Calculated properties

Calculations on Sr2Pd6CuSi (C2/m) with r²SCAN yield a states at the Fermi level per eV per atom of its element (Sr 4d) of 0.20, a states at the Fermi level per eV per atom of its element (Pd 4d) of 0.18, a states at the Fermi level per eV per atom of its element (Cu 3d) of 0.097 and a states at the Fermi level per eV per atom of its element (Si 3p) of 0.52.
Calculations on TiNb2Au (P4mm) with r²SCAN yield a states at the Fermi level per eV per atom of its element (Ti 3d) of 1.09, a states at the Fermi level per eV per atom of its element (Nb 4d) of 0.86 and a states at the Fermi level per eV per atom of its element (Au 5d) of 0.17.
Calculations on BaNi4In6 (I-42m) with r²SCAN yield a states at the Fermi level per eV per atom of its element (Ba 5d) of 0.43, a states at the Fermi level per eV per atom of its element (Ni 3d) of 0.48, a states at the Fermi level per eV per atom of its element (In 5s) of 0.029 and a states at the Fermi level per eV per atom of its element (In 5p) of 0.34.
With r²SCAN, we obtain for Pd4AgAu (P2/c) a states at the Fermi level per eV per atom of its element (Pd 4d) of 1.58, a states at the Fermi level per eV per atom of its element (Ag 4d) of 0.14 and a states at the Fermi level per eV per atom of its element (Au 5d) of 0.35.